Calculated properties

We ran DFT-r2SCAN on NbRuB (P-62m) (remark: the magnetic order is undecided) and found that its highest magnetic moment on any atom is 0.09 Bohr magnetons, its μ0M is 0.04 T, its magnitude of the spin polarization at the Fermi level is 10 % and its ferromagnetic stabilization energy relative to the lowest competing magnetic order is 1.7 meV per magnetic atom.
When Li7AuN2 (Cmmm) is calculated with DFT-r2SCAN, the magnetization M is 0.00 Bohr magnetons per atom.
We ran DFT-r2SCAN on KAgCl2 (potassium dichloroargentate(I)) (Pmn21) and found that its magnetization M is 0.00 Bohr magnetons per atom.
We ran RPBE on K3Ta(O2)4 (potassium tetraperoxotantalate(V)) (I-42m) (compare: mixture) and found that its Eg (RPBE) is 3.06 eV.
When K3Ag3Sb2 (R-3m) is calculated with DFT-HSE06, the computed energy gap is 1.66 eV.
When NaAl(TeO3)F2 (P21/c) is calculated with DFT-r2SCAN, the crystal density is 3.90 g/cm^3, the ΔE vs. competing phases is 101 meV/atom and the cohesive energy of the solid is 4.56 eV/atom.
When ScGaSb2O6 (R3) is calculated with r2SCAN+rVV10, the magnetization M is 0.00 Bohr magnetons per atom.
When CsTaMoO6 (Cc) is calculated with DFT-r2SCAN, the V/N is 15.8 Å3/atom.
When Sc6Rh30Ge19 (P-6) (element: Sc) is calculated with a learned potential, harmonic, on a structure that the potential relaxed and DFT didn't, the MLIP-predicted lowest ω_opt(Γ) (< 0 if imaginary) is 53 cm-1, the ML-potential frequency of the top Gamma-point phonon excluding the LO shift is 312 cm-1, the minimum phonon frequency over cell-doubling q-points with a machine-learned interatomic potential (negative values denote imaginary frequencies) is 30 cm-1, the frequency of the most unstable phonon mode with a machine-learned interatomic potential (negative, or 0 if all modes are stable) is 0 cm-1, the highest phonon frequency from a machine-learned interatomic potential is 314 cm-1 and the average vibrational frequency calculated with a machine-learned force field is 179 cm-1.
When ZrSn (F-43m) is calculated with an independent-particle absorption spectrum (r2SCAN+rVV10, shifted to G0W0's gap), the optical birefringence at 1064 nm is 0.000, the refractive index at 1064 nm is 4.51 and the computed offset of the absorption edge above Eg is 0.03 eV.
We ran DFT-PBEsol on ZrNiSiH (P-6m2) and found that its computed energy gap is 0.00 eV.
We ran r2SCAN+rVV10 on SbPSO7 (P1) and found that its magnetization M is 0.00 Bohr magnetons per atom.